Simulation summary

Calculations on GaMgPt₂ (P6₃/mmc) with SCAN yield an electronic density of states near the Fermi level (within about 0.4 eV) of 0.384 states/eV per atom.

With AM05, we obtain for Mn substituting for Mg in Ca2MgAg4Al3 (P-4m2) (1 in 4) an electronic density of states near the Fermi level (within about 0.4 eV) of 0.520 states/eV per atom, a spin polarisation near the Fermi level of -4.23 %, a total spin magnetic moment of the cell of 3.929 Bohr magnetons and a largest local spin magnetic moment μ_spin of 4.056 Bohr magnetons.